DFT results

BEEF-vdW on rev-vdW-DF2 geometries gives an ordered monolayer of the carboxylic acid C7H5F9O2 (R-COOH → RCOO* + ½ H2, R = 1H,1H,2H,2H-perfluorohexyl) on (0001) face of bare ruthenium (molecular coverage 2.27 nm⁻², 1 per periodic cell) (remark: not checked against measurements) a reaction energy per molecule (from the uncoated surface and the gas, negative if favourable) of -1.43 eV and a work function of the uncoated surface of 5.23 eV.
PBEsol ΔSCF on r2SCAN+rVV10 geometries predicts that a C atom (in C8H24MoN4; bonded to 3 H and N; one of 8 alike) of reacted Mo(NMe2)4 (inserted into a surface Si-O bond) on am-SiO2 with a surface F concentration of 4.1 at./nm² (surface concentration Γ = 0.69 nm⁻²) (remark: its lab check passed, but had no case like this; one small patch, and a learned potential made the glass; the surface is metastable, as it has a lower form; other products may be lower) has a core-level C 1s binding energy (from the vacuum level of the adsorbate-free surface, calibrated to one measured line) of 290.57 eV.
PBEsol ΔSCF on r2SCAN+rVV10 geometries gives a C atom (in C2H6ClSi; bonded to 3 H and Si; one of 2 alike) of reacted SiMe2Cl2 (split into C2H6ClSi (on Si and Ti) and Cl (on Ti)) on pristine C54 TiSi2(001) (surface concentration Γ = 0.64 nm⁻²) (remark: its lab check passed, but had no case like this; the thin slab distorts; the surface is metastable, as it has a lower form; other products may be lower) a core-level C 1s binding energy (from the Fermi level, calibrated to one measured line) of 284.63 eV.
PBEsol on HSE06 geometries gives Mn on B's site in BN in F-43m (charge +2, spin 1, about Td symmetry, nucleus: B with 4 N at 1.55 to 1.57 Å, 4.44 Å from the atom with the most spin, mean of 12 alike) an isotropic ¹¹B hyperfine coupling a of 0.20 MHz, an axial ¹¹B hyperfine coupling b (A∥ = a + 2b) of 0.28 MHz, a quadrupole coupling eQVzz/h of ¹¹B of -0.21 MHz and a net spin on the atom (in its Voronoi cell) of 0.000 electrons.
r2SCAN with a full core hole predicts that an O atom (of a hydroxyl; neighbours In at 2.12 Å (which has 5 O), In at 2.25 Å (6 O), In at 2.44 Å (6 O); H at 1.042 Å; 1.04 Å from the defect) at interstitial H (charge +1; as a hydroxyl; nearest metals In at 2.6 Å, In at 2.6 Å, In at 2.7 Å, In at 2.7 Å and In at 2.8 Å) in amorphous indium gallium zinc oxide with an atomic ratio of In:Ga:Zn = 5:1:3 (broadened by 1 eV, energy scale aligned to the experimental peak of ZnO) (remark: such values missed their lab check; a learned potential made the glass) has an onset of the O K-edge absorption (where the cross-section reaches 0.25 Mb) of 532.39 eV, a centroid of the O K-edge absorption (over 528 to 548 eV) of 539.65 eV, a peak energy of the O K-edge absorption (1st of 4 peaks) of 533.5 eV, a peak energy of the O K-edge absorption (2nd of 4 peaks) of 537.8 eV, a peak energy of the O K-edge absorption (3rd of 4 peaks) of 540.5 eV and a peak energy of the O K-edge absorption (4th of 4 peaks) of 545.6 eV.
PBEsol on HSE06 geometries predicts that a Lu–C defect pair (Lu(Hf)–C(O)) in monoclinic HfO2 (charge +2, spin 1/2, on the O site with 3 Hf at a mean 2.08 Å, about C1 symmetry, nucleus: Hf with 6 O at 2.03 to 2.28 Å and 1 C at 2.50 Å, 2.5 Å from the atom with the most spin) has a net spin on the atom (in its Voronoi cell) of 0.056 electrons.
r2SCAN + Kubo-Greenwood on PBEsol geometries gives non-crystalline Ta60Al15N25 (melt-quenched, static structure) (remark: this method missed its lab check on glasses; a learned potential made the glass) a residual resistivity of 216 μΩ cm.
r2SCAN+rVV10 predicts that an antiparallel bilayer of GaSe-type AlSe on PtSe2 with its upper layer shifted 1/6 of the cell's long diagonal from AbC CbbC stacking (planes lettered upward from the bottom, anions in caps, common lattice by strain, AbC AccA at slide fraction 1/3) (remark: not checked against measurements) has an energy relative to AbC AccA stacking of 45.82 meV per unit cell, an interlayer spacing between the facing atomic planes of 3.622 Å and an electrostatic potential step (vacuum above minus below) of 134.4 mV.